Al4RuY5 (space group P4/mmm, #123); HSE (remark: doubtful: it includes the strain energy of another functional's geometry); enthalpy of formation: -0.52 eV/atom
Ga3CuP2Te2 (space group P-4m2, #115); AM05; enthalpy of formation: -0.29 eV/atom
Ga2InB2Sb5 (space group R3m, #160); PET-MAD-S 1.6 (machine-learned potential); enthalpy of formation: 0.18 eV/atom
CdPbSe2 (space group P4/mmm); HSE; enthalpy of formation: -0.55 eV/atom
SnCs2Cl4I2 (space group I4/mmm, #139); r²SCAN+D3(BJ)-ATM+SOC; enthalpy of formation: -1.66 eV/atom
Ga3PdBa (space group I4mm, #107); HSE (remark: doubtful: it includes the strain energy of another functional's geometry); enthalpy of formation: -0.62 eV/atom
AlAgSeTe (space group I212121, #24); PBEsol+D3; enthalpy of formation: -0.40 eV/atom
Sn3Ge5 (space group R3m, #160); GGA-PBEsol; enthalpy of formation: 0.08 eV/atom
K2SeCl4 (space group I4/mmm, #139); SevenNet-l3i5 (machine-learned potential); enthalpy of formation: -1.29 eV/atom
WVC2 (space group Pmm2); r²SCAN+SOC; enthalpy of formation: -0.16 eV/atom
Ni3Ca2As (space group R-3m, #166); TM; enthalpy of formation: -0.36 eV/atom
CuYTe2 (space group P-3m1, #164); r²SCAN; enthalpy of formation: -0.98 eV/atom
Ti2CuAl3 (space group R-3m); GGA-PBEsol; enthalpy of formation: -0.38 eV/atom
BaCa2Zn2 (space group Cmmm); GGA-PBEsol; enthalpy of formation: -0.16 eV/atom
Pt2Ti2GeC (space group R3m, #160); PET-OMAD-S (machine-learned potential); enthalpy of formation: -0.13 eV/atom
silicon dioxide (space group I-4, #82); LDA (remark: doubtful: it includes the strain energy of another functional's geometry); enthalpy of formation: -3.13 eV/atom [expt.: SiO2 (phase not stated): formation enthalpy -910.7 kJ/mol (298 K)]